Computed values

| Crystal | Case | Functional | Remark | Result |
|---|---|---|---|---|
| initially clean W(110) with 7.1 F atoms added per nm² | recoil ejection of W from the surface, kick along the outward normal to the W atom, which has 10 W-W and 2 W-F bonds to the surface and lies 1.55 Å below the highest atom, 0.85 nm² cell at 0 K, one trajectory after a recoil of 11.98 eV, the departing fragment being the kicked atoms with any ligands that hung on them, less any that have broken away | r²SCAN molecular dynamics | - | kinetic energy of the departing fragment along the normal (at 15.68 fs) 10.08 eV; kinetic energy of the departing fragment along the normal (at 33.09 fs) 7.07 eV; kinetic energy of the departing fragment along the normal (at 51.88 fs) 5.71 eV; kinetic energy of the departing fragment along the normal (at 74.77 fs) 4.37 eV; kinetic energy of the departing fragment along the normal (at 97.65 fs) 3.18 eV; kinetic energy of the departing fragment along the normal (at 127.07 fs) 2.03 eV |
| aminated monoclinic HfO2(001), with 3.8 bridging NH2 and 3.8 bridging OH per nm², then modified (added HCl: 1.9 per nm²) | recoil ejection of HfCl from the surface, kick along the outward normal to the group HfCl as a whole with ligands that it shared with its neighbours, which has 6 Hf-O and 1 Cl-Hf bonds to the surface and whose Hf lies 3.18 Å below the highest atom, 1.06 nm² cell at 0 K, one trajectory after a recoil of 25.11 eV, the departing fragment being the kicked atoms with any ligands that hung on them, less any that have broken away | r²SCAN molecular dynamics | may be off, as the trajectory didn't conserve energy well | kinetic energy of the departing fragment along the normal (at 104.8 fs) 4.50 eV; kinetic energy of the departing fragment along the normal (at 133.3 fs) 2.52 eV; kinetic energy of the departing fragment along the normal (at 167.43 fs) 2.19 eV; kinetic energy of the departing fragment along the normal (at 204.72 fs) 1.34 eV; kinetic energy of the departing fragment along the normal (at 255.43 fs) 0.83 eV; kinetic energy of the departing fragment along the normal (at 309.36 fs) 0.77 eV |
| HCl-modified a-InGaZnO4 (12.0 HCl per nm² added to the bare surface) | recoil ejection of Ga(OH2) from the surface, single trajectory, 20.41 eV kick to the whole Ga(OH2) group along the outward normal (4 Ga-O surface bonds, Ga 6.90 Å below the topmost atom), 1.16 nm² cell at 0 K, fragment taken as the kicked atoms with the ligands they carried, less any lost on the way | r²SCAN molecular dynamics | may be off, as the trajectory didn't conserve energy well; a learned potential made the glass | kinetic energy of the departing fragment along the normal (at 194.66 fs) 5.67 eV; kinetic energy of the departing fragment along the normal (at 209.63 fs) 4.40 eV; kinetic energy of the departing fragment along the normal (at 227.03 fs) 3.84 eV; kinetic energy of the departing fragment along the normal (at 244.05 fs) 3.60 eV; kinetic energy of the departing fragment along the normal (at 261.06 fs) 3.29 eV |
| Cl-modified TiN(100) (N → 3 Cl, 1.4 per nm²), initially bare | recoil ejection of TiCl from the surface, one trajectory at a recoil energy of 9.946 eV, collective outward-normal kick to TiCl including bridging ligands, 4 Ti-N and 3 Cl-Ti surface bonds, Ti 2.53 Å below the highest atom, 0.71 nm² cell, 0 K, departing species defined as the kicked atoms and any ligands hanging on them, excluding any that split off | r²SCAN molecular dynamics | - | kinetic energy of the departing fragment along the normal (at 100.04 fs) 3.28 eV; kinetic energy of the departing fragment along the normal (at 118.9 fs) 3.44 eV; kinetic energy of the departing fragment along the normal (at 135.15 fs) 3.34 eV; kinetic energy of the departing fragment along the normal (at 154.79 fs) 2.37 eV; kinetic energy of the departing fragment along the normal (at 180.05 fs) 1.03 eV |